Calculations on Ti$_{3}$Nb$_{2}$Al$_{2}$(0001) (R$\bar{3}$m, No. 166) (13.3 Å thick film) with AM05 yield a work function of 2.9 eV.

With GAM, we obtain for the (010) surface of Ga3AlSeTe5 (Cm) (4.1 Å film) a calculated band-gap energy of 1.6 eV.

Calculations on Sc$_{3}$Si$_{5}$ (P1, No. 1) with GGA-PBEsol yield a DOS within ~0.4 eV of E$_{F}$ of 0.308 states/eV per atom.

Calculations on copper-site lithium (LiCu) (site 1 of 2) in ordered Cu$_{3}$In$_{0.5}$Ga$_{0.5}$ (P$\bar{6}$m2, No. 187) (1 of 36 replaced) with GAM (remark: doubtful: it includes the strain energy of another functional's geometry) yield a substitution energy E$_{sub}$ of 0.3 eV.

Calculations on a neutral Fe vacancy (site 2 of 2) in KFeSSe (P2) (48-atom cell) with r²SCAN+rVV10 yield a total magnetic moment per cell of 4 μB and a largest local spin magnetic moment μ$_{spin}$ of 3.380 μB.

Calculations on ordered YP$_{0.8}$Sb$_{0.2}$ (R$\bar{3}$m, No. 166) with GGA-PBEsol yield an elastic stiffness c33 of 139.3 GPa, an elastic stiffness c44 of 73.24 GPa, a Hill-averaged Poisson ratio of 0.245, a longitudinal sound speed in the polycrystalline material of 5.625 km s⁻¹, a polycrystalline transverse sound velocity of 3.268 km s⁻¹ and a θ$_{D}$ from elastic constants of 378.7 K.

Calculations on ordered ReSe0.5Te1.5 (P-1, no. 2) with rVV10 yield a hole eff. mass (directional harmonic avg.) of 0.615 mₑ, a VRH shear modulus G of 26.22 GPa, a Hill Young's modulus E$_{H}$ of 66.14 GPa and a Hill-averaged Poisson ratio of 0.261.

Calculations on Ba$_{2}$NiF$_{6}$ (P$\bar{3}$m1, No. 164) with r²SCAN+rVV10 yield a magnetization M of 0.2 Bohr magnetons per atom.

Calculations on a neutral In-on-Rh antisite in MgRh2In (P4/mmm) (32-atom cell, from the pure elements) with SevenNet-l3i5 (machine-learned potential) yield a defect formation enthalpy ΔH$_{f}$ of 1.3 eV.

Calculations on a (100) film of Pt3Ni (about 8 Å thick) with HISS yield a magnetization M of 0.5 Bohr magnetons per atom.

With r²SCAN+rVV10, we obtain for platinum-site nickel (NiPt) in LuPtAs (P6$_{3}$/mmc, No. 194) (1 of 12 replaced) a DOS within ~0.4 eV of E$_{F}$ of 0.245 states/eV per atom.

Calculations on Ba substituting for La in SrLa2O4 (Cmcm) (25% Ba) with PBEsol+D3(BJ) yield a total magnetic moment per cell of 1 μB and a largest local spin magnetic moment μ$_{spin}$ of 0.421 μB.